Computed values

At the DFT-HSE06 level, an O vacancy near the o-HfO2(100)/a-SiO2 interface (4.5 Å on the HfO2 (orthorhombic) side of interface 1, site bonded to 3 hafnium atoms) (remark: one site in one model; this method missed its lab check) shows an isotropic Hf-177 hyperfine coupling of the atom with the most spin (charge state -1) of -18.6 MHz.